Calculated properties

a C dangling bond (backed by three Si) with As in place of the C near the interface of SiO2 on the polar faces of 4H-SiC, 0.9 Å into the 4H-SiC from interface 2, the C face, (000-1), of 4H-SiC against SiO2; HSE06 (remark: one site in one model; this method missed its lab check); thermodynamic charge-state transition energy (+1/0) measured from the valence band top of 4H-SiC 0.06 eV
vacancy on the Si site near the Al₂O₃-on-4H-SiC(0001) interface, in 4H-SiC, 5.9 Å from interface 1 on the Si face (0001) facing Al₂O₃, bonded to 4 C; HSE06 (remark: one site in one model; this method missed its lab check); thermodynamic charge-state transition energy (-1/-2) measured from the valence band top of 4H-SiC 2.42 eV; -1/-2 ionization level below the CBM of 4H-SiC 0.72 eV; trap energy ET − EV for the -1/-2 transition, with respect to the a-Al₂O₃ valence band 3.91 eV; depth of the (-1/-2) defect level below the conduction band edge of amorphous Al₂O₃ 1.53 eV; thermodynamic charge-state transition energy (-2/-3) measured from the valence band top of 4H-SiC 2.70 eV; -2/-3 ionization level below the CBM of 4H-SiC 0.43 eV